First-principles data

## Ga2BeSiAs4 (space group I-4, #82)
an optimally tuned hybrid (PBE-based, with a spin-orbit correction) results
calculated E_g,dir − E_g,fund (OT hybrid functional): 0.16 eV

## Ru (0001)/Ta2C (0001) junction
r2SCAN+rVV10 results
W_sep: 6.15 J/m²
shortest nearest-neighbor distance across the interface: 2.52 Å
V_CPD: 0.105 eV

## As2Te3 (001)/Sm2O2S (01-11) heterointerface
r2SCAN+rVV10 with HSE06 band edges results
remark: 4f levels left out
valence-band edge of the film above that of the substrate: 1.06 eV
conduction-band edge of the film above that of the substrate: -2.21 eV

## MgBr2 (0001)/GaP (111)B junction
r2SCAN+rVV10 results
W_sep: 0.226 J/m²
shortest nearest-neighbor distance across the interface: 2.74 Å
interfacial dipole energy: -0.895 eV

## Ni3ThY3CsC9 (space group Pmn2_1, #31)
DFT-r2SCAN results
bulk elastic modulus: 92 GPa

## Ir (001)/Al2O3 (01−12) (corundum structure) interface
r2SCAN+rVV10 results
remark: this method failed a lab check: a work of adhesion's change between two substrates
W_sep: 1.91 J/m²
min(W_sep, 2γ_metal): 1.91 J/m²
contact angle (CA): 118 deg

## Ir (100)/PbZrO3 (001) junction
r2SCAN+rVV10 results
remark: this method failed a lab check: work of separation
W_sep: 1.88 J/m²

## LaBa3N2Br (space group R3m, #160)
r2SCAN+rVV10 results
volume: 29.4 A^3/atom

## PtGe (001)/Cu (100) junction
r2SCAN+rVV10 results
W_sep: 2.54 J/m²
shortest nearest-neighbor distance across the interface: 2.27 Å
V_CPD: 0.167 eV

## Fm-3m ThN(100) on Fm-3m SrO(100)
r2SCAN+rVV10 results
shortest nearest-neighbor distance across the interface: 2.55 Å
interfacial dipole energy: 2.19 eV

## SrMoO4 (001)/hexagonal GaN (11-20) junction
r2SCAN+rVV10 results
W_sep: 1.48 J/m²
shortest nearest-neighbor distance across the interface: 1.93 Å
interfacial dipole energy: -0.604 eV

## CdO (100)/Y2Ti2O7 (100) junction
r2SCAN+rVV10 results
W_sep: 0.860 J/m²
shortest nearest-neighbor distance across the interface: 1.92 Å
interfacial dipole energy: -1.02 eV

## AlF3 (11-20)/BaZnF4 (010) junction
r2SCAN+rVV10 results
W_sep: 0.916 J/m²
shortest nearest-neighbor distance across the interface: 1.89 Å
interfacial dipole energy: 4.63 eV

## InAlAs (18.75% In)/GaSb interface, coherently strained to (001)-oriented In0.625Al0.375As
HSE06 + SOC results
conduction-band edge of the second layer above that of the first layer: 0.155 eV
valence-band edge of the first layer above that of the second layer: -1.15 eV
calculated E_g(first layer): 1.68 eV
calculated E_g(second layer): 0.688 eV

## Sn2Ti14O3 (space group C2/m, #12)
DFT-r2SCAN results
bulk elastic modulus: 140 GPa

## Al2CO (space group Pna2_1, #33)
DFT-HSE06 results
calculated E_g^dir: 4.45 eV

## NaCl (100)/ThOSe (001) junction, lattice match 2
r2SCAN+rVV10 results
W_sep: 0.196 J/m²
shortest nearest-neighbor distance across the interface: 3.38 Å
interfacial dipole energy: -0.162 eV

## Hf (0001)/rhombohedral Al2O3 (0001) junction
r2SCAN+rVV10 results
remark: this method failed a lab check: work of separation
W_sep: 1.73 J/m²

## 1L TiS3 contacted by Ta2Se
r2SCAN+rVV10 with HSE06 band edges results
remark: this method failed a lab check: a barrier's change between two contacts, against spectra
Φ_Bn: 0.235 eV
Φ_Bp: 0.880 eV

## Ag (111)/TiO2 (100) [P4_2/mnm] junction
r2SCAN+rVV10 results
shortest nearest-neighbor distance across the interface: 2.42 Å
interfacial dipole energy: -0.813 eV

## W3Ta (space group Immm, #71)
DFT-r2SCAN results
volume: 16.3 A^3/atom

## Y/GaP (110) Schottky contact
DFT-r2SCAN results
interface energy per unit area: -3.47 J/m²

## Cu (111)/HoTl (111) junction
r2SCAN+rVV10 results
W_sep: 2.32 J/m²
shortest nearest-neighbor distance across the interface: 2.61 Å
V_CPD: 0.732 eV

## P63/mmc Pm(0001) on Fm-3m CaO(100)
r2SCAN+rVV10 results
remark: this method failed a lab check: work of separation
W_sep: 0.964 J/m²

## amorphous La0.6Si0.4O1.46N0.16 on 4H-SiC
r2SCAN with hybrid band edges results
remark: a learned potential made the glass
hole barrier height: 0.919 eV

## V2SiO4 (space group Pmma, #51)
DFT-r2SCAN results
maximum local magnetic moment: 2.13 μ_B
μ_0M: 0.00 T
energy change from FM to the most stable non-FM ordering: -370 meV per magnetic atom

## monoclinic ZrO2 (110)/LuNbO4 (010) junction
r2SCAN+rVV10 results
W_sep: 1.38 J/m²
shortest nearest-neighbor distance across the interface: 2.13 Å
interfacial dipole energy: -0.805 eV

## MgTiO3 (01-12)/hexagonal CuAlO2 (11-20) junction
r2SCAN+rVV10 results
W_sep: 1.82 J/m²
shortest nearest-neighbor distance across the interface: 1.77 Å
interfacial dipole energy: -0.276 eV

## PdHf3O8 (space group P2)
DFT-r2SCAN results
volume: 11.8 A^3/atom

## SrHfO3 (010)/AgLaOS (102) junction, lattice match 3
r2SCAN+rVV10 results
W_sep: 1.50 J/m²
shortest nearest-neighbor distance across the interface: 2.11 Å
interfacial dipole energy: 0.373 eV

## RbBr (100)/CaO (100) junction, lattice match 2
r2SCAN+rVV10 results
W_sep: 0.275 J/m²
shortest nearest-neighbor distance across the interface: 3.13 Å
interfacial dipole energy: -0.332 eV

## Al0.125Ga0.875As0.375Sb0.625/Zn0.8125Mg0.1875Se0.8125Te0.1875 interface, coherently strained to (110)-oriented ZnS0.25Te0.75
HSE06 + SOC results
remark: this method failed a lab check: barrier for electrons
conduction-band edge of the second layer above that of the first layer: -0.0960 eV